{"formula": "Sr2IrGa", "sg": "R3m", "xc": "rev-vdW-DF2", "energy of formation [eV/atom]": -0.45}
{"formula": "PrAg2Si2", "sg": "I4/mmm", "xc": "r2SCAN", "energy of formation [eV/atom]": -0.47}
{"formula": "gray As", "xc": "r2SCAN+D4", "energy of formation [eV/atom]": 0.00, "experiment": "As (γ, yellow): formation enthalpy = 3.53 kcal/mol (298 K, relative to α gray As)"}
{"formula": "B2 SrO", "xc": "r2SCAN", "energy of formation [eV/atom]": -2.60, "experiment": "SrO (NaCl type, Fm-3m): formation enthalpy = -592 kJ/mol, or -3.068 eV/atom (298 K)"}
{"formula": "Ru5Ir4", "sg": "I4/mmm", "xc": "r2SCAN", "energy of formation [eV/atom]": -0.01}
{"formula": "Fe5Al4Si", "sg": "C2/m", "xc": "r2SCAN", "energy of formation [eV/atom]": -0.19}
{"formula": "UNi2Si2", "sg": "I4/mmm", "xc": "r2SCAN", "energy of formation [eV/atom]": -0.70}
{"formula": "W2B", "sg": "I4/mcm", "xc": "r2SCAN", "energy of formation [eV/atom]": -0.27, "experiment": "formation enthalpy = -87 kJ/mol (single crystal)"}
{"formula": "W2NiP3", "sg": "C2/m", "xc": "r2SCAN", "energy of formation [eV/atom]": -0.43}
{"formula": "Sc3In2Te6", "sg": "C2/m", "xc": "r2SCAN+rVV10", "energy of formation [eV/atom]": -1.06}
{"formula": "HgMn2Te4", "sg": "Fd-3m", "xc": "r2SCAN", "energy of formation [eV/atom]": -0.37}
{"formula": "SrBAsO5", "sg": "P31", "xc": "HSE06", "energy of formation [eV/atom]": -2.29}